First-principles data

## HfZr3O8 in C2/m, -4.5% uniaxial strain along [010], other dimensions held
CHGNet 0.3.0 (machine-learned potential) results
strain energy: 33.72 meV/atom
uniaxial stress σ (positive in tension): -19.05 GPa

## L12 AuAg3
PET-OMAD-S (machine-learned potential) results
cell volume per atom: 16.6 Å^3/atom

## monteponite (cadmium(II) oxide)
PET-OMat-S (machine-learned potential) results
ω_max(Γ) of the simulation cell: 410.2 cm^-1

## Mg2GeSiO6 in R3
rigid-ion Morse (force field) results
remark: without LO-TO splitting
highest optical phonon frequency at Γ: 892 cm^-1